r2SCAN+rVV10 predicts that C30H18F12N6P2RhS6 in C2/m has a Bader partial charge averaged over F sites of -0.83 e.